First-principles data

Formula & Space group & System & Theory & Remark & Result \\
\hline
CuAl2 & I4/mcm & randomly distributed substitutional Sb on Al sites, 2.9 defects per 100 lattice sites, i.e. 4% of the Al sublattice & DFT-PBEsol & - & D_calc 4.73 g/cm3; volume change relative to the perfect crystal with the same number of lattice sites (uncertainty at least 0.5 percentage points) 1.6 % \\
tetragonal (P42/nmc) phase of Hf0.5Zr0.5O2 doped with Ba on 6.25% of cation sites, with 3.12% of the O sites vacant for charge compensation & - & lattice-matched to the polar phase's (001) plane under 0% biaxial strain, own minimum-energy orientation, cation disorder from a single Hf15Zr15Ba2O62 SQS & r2SCAN+rVV10 & the tetragonal cell is distorted, and is tetragonal only on average & density (ρ) 8.071 g/cm3; effective phonon frequency of the polar modes 269 cm-1 \\